DFT results

Crystal & Space group & Case & Method & Remark & Change of the net moment by a vacancy [μB] \\
\hline
LaPd$_{4}$In$_{2}$ & I4/mmm, no. 139 & neutral Pd vacancy & DFT-r2SCAN & - & 0.00 \\
Cu$_{2}$CdSnTe$_{3}$Se & Cm, no. 8 & neutral Se vacancy & DFT-r2SCAN & - & 0.00 \\
cubic Laves phase ScCo$_{2}$ & - & neutral Sc vacancy & DFT-r2SCAN & - & 2.48 \\
Ba$_{2}$NpNbO$_{6}$ & C2/m, no. 12 & neutral O vacancy & DFT-r2SCAN & - & 0.00 \\
La$_{2}$AlTe & Cmcm, no. 63 & neutral Al vacancy & r2SCAN+rVV10 & - & 0.13 \\
TaNbO$_{4}$ & I4$_{1}$/a, no. 88 & neutral Ta vacancy & DFT-r2SCAN & - & 1 \\
Li$_{2}$CaGeSe$_{4}$ & I$\bar{4}$2m, no. 121 & neutral Se vacancy & DFT-r2SCAN & - & 0.00 \\
YMoN$_{3}$ & Pna2$_{1}$, no. 33 & neutral N vacancy & DFT-r2SCAN & - & 0.00 \\
DyHf$_{4}$N$_{6}$ & C2/m, no. 12 & neutral N vacancy & DFT-r2SCAN & 4f moments left out & 0.00 \\
GaSiTe & R$\bar{3}$m, no. 166 & neutral Te vacancy & DFT-r2SCAN & - & 0.00 \\
diopside (CaMgSi$_{2}$O$_{6}$) & - & neutral O vacancy & r2SCAN+U & - & 0.00 \\
Mg$_{4}$CdSe$_{5}$ & P3m1, no. 156 & neutral Cd vacancy & r2SCAN+rVV10 & unsure & 0.00 \\
Tl$_{4}$PbTe$_{3}$ & I4/mcm, no. 140 & neutral Tl vacancy & r2SCAN+rVV10 & - & 0.00 \\
K$_{2}$Cu$_{2}$ThSe$_{4}$ & C2/m, no. 12 & neutral Cu vacancy & DFT-r2SCAN & - & 0.00 \\
Ag$_{2}$CdSiTeSe$_{3}$ & Cm, no. 8 & neutral Ag vacancy & r2SCAN+rVV10 & - & 0.00 \\
La$_{3}$Ir$_{2}$B$_{2}$N$_{3}$ & I4/mmm, no. 139 & neutral N vacancy & DFT-PBEsol & - & 0.81 \\